Simulation summary

compound & space group & method & result \\
\hline
Pt2CeO6 & P-31m & DFT-r2SCAN & total magnetic moment per atom 0.00 Bohr magnetons per atom \\
Mn2LiRbP2 & P4mm & r²SCAN+rVV10 & energy gain of the most stable altermagnetic configuration over the lowest non-altermagnetic one 0.7 meV per magnetic atom; mean altermagnetic spin-splitting energy ⟨ΔE⟩ 0.087 eV; largest altermagnetic band splitting 0.31 eV \\
FeMn3B4 & Pm & DFT-r2SCAN & density 6.62 g cm⁻³; decomposition energy (negative if stable) 3 meV atom⁻¹; cohesive energy per atom 5.31 eV atom⁻¹; density of states at the Fermi level 0.36 per eV per atom \\
Rb2Te & R-3 & r²SCAN+rVV10 & atomic volume 59.7 Å³ per atom \\
La2SrO4 & I-42d & DFT-HSE06 & calculated electronic band gap 5.36 eV \\
Ba2LaPaO6 & Fm-3m & DFT-HSE06 & calculated Eg^dir 4.98 eV; density 6.69 g cm⁻³ \\
CaLiCl3 & R3c & r²SCAN0 & total magnetic moment per atom 0.00 Bohr magnetons per atom \\
YLaGe3 & Cmme & DFT-r2SCAN & ΔEf -0.83 eV atom⁻¹ \\